First-principles data

Li4Y3AsS8 [R-3m] by DFT-HSE06 -> theoretical band gap with spin-orbit coupling 2.62 eV
C6H14O [C2/m] by r2SCAN+rVV10 -> mean Bader basin volume (C) 8.6 Å³, mean Bader basin volume (H) 6.7 Å³, mean Bader basin volume (O) 13.1 Å³
Heusler SnNi2Sc by DFT-r2SCAN -> reflectance (450 nm) 39 %, reflectance (550 nm) 40 %, reflectance (633 nm) 57 %, reflectance (650 nm) 56 %
CaNbO2N [Pmc21] by DFT-r2SCAN -> energy above hull 2 meV/atom, cohesive energy 6.34 eV/atom, density 4.78 g/cm³
CuNi6Nb [P-6m2] by DFT-r2SCAN -> formation energy -0.06 eV per atom
MgIn [Cm] by DFT-r2SCAN -> interband ε2 (3 eV) 4.5, interband ε2 (5 eV) 0.96
PtPd3Ba8 [R-3m] by r2SCAN+rVV10 -> mean interband ε2 from 800 to 2500 nm 19
PtTi3N [Pm-3m] by DFT-r2SCAN -> interband ε2 (0.5 eV) 18, interband ε2 (0.75 eV) 33, interband ε2 (1 eV) 32, interband ε2 (1.25 eV) 29, interband ε2 (1.5 eV) 23, interband ε2 (2 eV) 27
hexagonal V2N by DFT-r2SCAN -> colour CIELAB (L*) 81, colour CIELAB (a*) -1, colour CIELAB (b*) 3, colour CIELAB (C*) 3
NpLa3Ba2N6 [C2/m] by DFT-r2SCAN -> formation energy -1.28 eV per atom
Rb2MgPa2Te6 [C2/m] by r2SCAN+rVV10 -> formation energy -1.14 eV per atom
SiH3Te [P-1] by r2SCAN+rVV10 -> mean electron effective mass 0.09 electron masses
MgAs2Te4 [R-3m] by r2SCAN+rVV10 -> bulk over shear modulus 1.69, longitudinal sound speed 3.32 km/s, transverse sound speed 1.91 km/s, mean sound speed 2.12 km/s, Debye temperature 208 K, minimum lattice thermal conductivity 0.43 W/(m K)
Y5Ir4Si10 [P4/mbm] by DFT-r2SCAN -> states at the Fermi level per eV per atom of its element (Y 4d) 0.46, states at the Fermi level per eV per atom of its element (Ir 5d) 0.33, states at the Fermi level per eV per atom of its element (Si 3p) 0.23
NpPbK2O6 [Fm-3m] by DFT-r2SCAN -> largest spin moment within a sphere 1.01 μB
SrBa3Si2 [Pmc2_1] by DFT-r2SCAN -> elastic constant (C11) 42.6 GPa, elastic constant (C12) 15.8 GPa, elastic constant (C13) 15.1 GPa, elastic constant (C22) 44.5 GPa, elastic constant (C23) 16.5 GPa, elastic constant (C33) 34.0 GPa